Simulation summary

With r2SCAN, we obtain for the 12 non-hydroxyl O atoms (those within 4 Å of the defect) at interstitial H (charge +1; as a hydroxyl; nearest metals Ga at 2.3 Å, Ga at 2.3 Å, Zn at 2.5 Å, In at 2.9 Å and In at 3.0 Å) in reduced-density amorphous InGaZnO4 (ρ = 5.53 g cm⁻³) (remark: not checked against measurements; a learned potential made the glass; includes a lasting rearrangement of the glass; without the cell's charged background, about 0.2 eV higher per unit of positive charge) a mean initial-state ΔE_B(O 1s) relative to the same atoms with no defect of 0.06 eV.